First-principles data

compound & symmetry & method & vacuum work function [eV] \\
\hline
Pd$_2$AgCd (213) surface & I4/mmm, #139 & r2SCAN & 4.47 \\
Nb$_5$AlSb$_2$ (100) surface & I4/mcm, #140 & r2SCAN+rVV10 & 4.24 \\